Computed values

crystal	space group	case	theory	remark	mean electron effective mass [electron masses]
Mn2Sr3O8	R-3m, #166	-	r²SCAN	-	1.71
Ge2SSe	Pmn2_1, #31	-1.2% biaxial strain in the (010) plane	rev-vdW-DF2	-	0.29
dolomite-type MgCdC2O6	R-3	+5.4% shear strain between [1-100] and [0001]	PBE+D3(BJ)	-	0.90
Pb3ZrTi2O9	P4mm	-	PBE	-	0.81
GaAlY6N8	C2/m, #12	-	LDA	doubtful	0.27
ZrTeO4	Cmmm, #65	-	PBE	-	0.43
Sn3Hf2O10	R-3m, #166	-	PBE	-	0.31
SnSiO4	C2, #5	-	MS2	-	0.62
Cs5Cl3Br2	Cmmm, #65	-1% uniaxial strain along [010]	PBEsol	-	0.32
NbTaAl2N4O2	P1, #1	-	LDA	-	3.04
Ge2HfTiO6	I4mm	at 6 GPa	r²SCAN	-	0.43
ZnMgSiO4	C2/m, #12	-	r²SCAN	-	0.38
Al2ScYO6	P-3m1, #164	+0.5% biaxial strain in the (10-10) plane	PBE	-	0.42
AlBN2	Pmm2, #25	at 4.5 GPa	r2SCAN+D3(BJ)	-	0.46
Al6Sb5As	Pm, #6	+1.5% uniaxial strain along [100]	r²SCAN	-	0.17
SnTiPb2O6	Pmm2, #25	-	LDA	-	0.68
Sn3SiO8	Cmmm, #65	+2% biaxial strain in the (100) plane	PBE+D3(BJ)	-	0.15
Ca2TiSnO6	P4/mmm	-	BLYP	doubtful	1.61
CdSbAlS4	I-4, #82	-	PBE	-	0.48
AlNaTe2	I4/mcm, #140	-	PBEsol	-	0.28
BiLiO2	R-3m, #166	-	r²SCAN	-	0.41
AlYO3	R32, #155	-	AM05	-	0.40
Sr2ScNbO6	P4/mmm	-	r²SCAN	doubtful	0.46
TaScO4	I-4m2, #119	+3% uniaxial strain along [100], other dimensions held	GLLB-SC	-	0.67